DFT results

formula & space group & system & theory & remark & result \\
\hline
VMnGa2 & F-43m & - & rSCAN & - & mean Fermi velocity ⟨v$_F$⟩ 2.298 10⁵ m/s \\
lanthanum dibromide & R3m, rhombohedral & +1.2% biaxial strain in the (0001) plane & optB88-vdW & - & mean Fermi velocity ⟨v$_F$⟩ 0.958 10⁵ m/s; total energy per atom referenced to zero strain 1.494 meV/atom; average in-plane stress (tensile positive) 0.608 GPa \\
BaIrNiCu & R3m & -0.8% biaxial strain in the (0001) plane & HISS & doubtful & mean Fermi velocity ⟨v$_F$⟩ 6.602 10⁵ m/s \\
LaCaNiCu & Amm2, orthorhombic & - & DFT (PBEsol) & doubtful & mean Fermi velocity ⟨v$_F$⟩ 3.428 10⁵ m/s \\
Y2CuNi & P4/mmm & - & rev-vdW-DF2 & doubtful & mean Fermi velocity ⟨v$_F$⟩ 5.002 10⁵ m/s \\
TaPd & P4/nmm, tetragonal & -3% biaxial strain in the (001) plane & DFT-LDA & doubtful & mean Fermi velocity ⟨v$_F$⟩ 4.331 10⁵ m/s \\
Ca2AgSn & P4/mmm & - & OFR2 & doubtful & mean Fermi velocity ⟨v$_F$⟩ 7.075 10⁵ m/s \\
Ba3Sr & Cmmm & - & MS1 & doubtful & mean Fermi velocity ⟨v$_F$⟩ 2.663 10⁵ m/s \\